KSbS2 (#15) by SCAN → hole conductivity effective mass (directional harmonic mean) 0.895 m_e
zinc-blende copper(I) bromide by r2SCAN meta-GGA → hole conductivity effective mass (directional harmonic mean) 0.639 m_e [experimental value: hole mass 1.4 m_e]
InGa3Se3S (#156) by rev-vdW-DF2 → hole conductivity effective mass (directional harmonic mean) 0.183 m_e
YSc2In3N6 (#12), +1.5% biaxial strain in the (010) plane by revTPSS → hole conductivity effective mass (directional harmonic mean) 0.560 m_e
Pb2FeH6 (Fm-3m) by DFT (PBE) (remark: doubtful) → hole conductivity effective mass (directional harmonic mean) 4.149 m_e
YLaSiGeO7 (P1) by r2SCAN meta-GGA (remark: doubtful) → hole conductivity effective mass (directional harmonic mean) 3.044 m_e
WMo3O12 (Pm), +4.5% biaxial strain in the (001) plane, other dimensions held by rev-vdW-DF2 → hole conductivity effective mass (directional harmonic mean) 2.184 m_e, strain energy 36.47 meV per atom, ⟨σ_∥⟩ (tension positive) 8.930 GPa
Sr3P4 (#43) by PBE+D3(BJ) (remark: doubtful) → hole conductivity effective mass (directional harmonic mean) 1.220 m_e
Mn2BiBr (#156) by DFT (PBE) → hole conductivity effective mass (directional harmonic mean) 0.429 m_e, maximum local spin moment 3.941 Bohr magnetons
WMoO4 (#187) by MS2 → hole conductivity effective mass (directional harmonic mean) 0.525 m_e
HfZrTi2O8 (#12) by DFT (PBEsol) → hole conductivity effective mass (directional harmonic mean) 1.996 m_e
open-framework Si (Si24) (Cmcm), -3.6% uniaxial strain along [010] by SCC-DFTB (tight binding) → hole conductivity effective mass (directional harmonic mean) 0.384 m_e, strain energy 16.55 meV per atom, axial stress under uniaxial loading (tensile positive) -6.679 GPa [experimental value: unstrained Si (Fd-3m): hole mass 0.537 m_e]
Mg3CdZn2Se6 (P3m1) by revPBE → hole conductivity effective mass (directional harmonic mean) 0.478 m_e
Ba2ZnS3 (#62) by WC → hole conductivity effective mass (directional harmonic mean) 0.676 m_e
In5Ga3Se6S2 (#156), +1.6% uniaxial strain along [0001], other dimensions held by PBE+D3(BJ) → hole conductivity effective mass (directional harmonic mean) 0.250 m_e, strain energy 0.619 meV per atom, axial stress under uniaxial loading (tensile positive) 0.524 GPa
KBeSb (P63/mmc) by LAK → hole conductivity effective mass (directional harmonic mean) 0.290 m_e